Calculations on Y2NiAu3 (Pmm2) with r2SCAN meta-GGA yield a plasma frequency of 4.77 eV, a rms Fermi velocity of 5.34 ×10⁵ m/s, a resistivity times mean free path of 12.2 ×10⁻¹⁶ Ω m², a lowest plasma frequency of 4.29 eV, a highest plasma frequency of 5.06 eV and a resistivity times mean free path along best axis of 10.9 ×10⁻¹⁶ Ω m².
With r2SCAN meta-GGA, we obtain for Zn2CuSc3 (Cmmm, No. 65) a plasma frequency of 4.67 eV, a rms Fermi velocity of 4.56 ×10⁵ m/s, a resistivity times mean free path of 10.6 ×10⁻¹⁶ Ω m², a lowest plasma frequency of 4.61 eV, a highest plasma frequency of 4.74 eV and a resistivity times mean free path along best axis of 10.4 ×10⁻¹⁶ Ω m².
With r2SCAN meta-GGA, we obtain for Sn2PtNiLa (P21/m, No. 11) a plasma frequency of 4.05 eV, a rms Fermi velocity of 4.93 ×10⁵ m/s, a resistivity times mean free path of 15.5 ×10⁻¹⁶ Ω m², a lowest plasma frequency of 2.96 eV, a highest plasma frequency of 4.50 eV and a resistivity times mean free path along best axis of 12.4 ×10⁻¹⁶ Ω m².
With r2SCAN meta-GGA, we obtain for Pd4Y3Ca3 (Amm2, No. 38) a plasma frequency of 2.60 eV, a rms Fermi velocity of 3.01 ×10⁵ m/s, a resistivity times mean free path of 24.7 ×10⁻¹⁶ Ω m², a lowest plasma frequency of 2.33 eV, a highest plasma frequency of 2.92 eV and a resistivity times mean free path along best axis of 21.8 ×10⁻¹⁶ Ω m².
Calculations on La10As3Se7 (C2/m) with r²SCAN+rVV10 yield a plasma frequency of 4.31 eV, a rms Fermi velocity of 6.62 ×10⁵ m/s, a resistivity times mean free path of 18.2 ×10⁻¹⁶ Ω m², a lowest plasma frequency of 4.12 eV, a highest plasma frequency of 4.44 eV and a resistivity times mean free path along best axis of 17.5 ×10⁻¹⁶ Ω m².
Calculations on Nb4GeC2P (P-6m2, No. 187) with r2SCAN meta-GGA yield a plasma frequency of 4.35 eV, a rms Fermi velocity of 5.38 ×10⁵ m/s, a resistivity times mean free path of 14.9 ×10⁻¹⁶ Ω m², a lowest plasma frequency of 4.19 eV, a highest plasma frequency of 4.64 eV and a resistivity times mean free path along best axis of 12.6 ×10⁻¹⁶ Ω m².
With r2SCAN meta-GGA, we obtain for FeSrGe (P4/nmm, No. 129) a plasma frequency of 0.51 eV, a rms Fermi velocity of 2.28 ×10⁵ m/s, a resistivity times mean free path of 503 ×10⁻¹⁶ Ω m², a lowest plasma frequency of 0.23 eV, a highest plasma frequency of 0.60 eV and a resistivity times mean free path along best axis of 375 ×10⁻¹⁶ Ω m².
Calculations on GaNi2Ca (R-3m, No. 166) with r2SCAN meta-GGA yield a plasma frequency of 5.20 eV, a rms Fermi velocity of 5.38 ×10⁵ m/s, a resistivity times mean free path of 10.3 ×10⁻¹⁶ Ω m², a lowest plasma frequency of 2.63 eV, a highest plasma frequency of 6.09 eV and a resistivity times mean free path along best axis of 7.64 ×10⁻¹⁶ Ω m².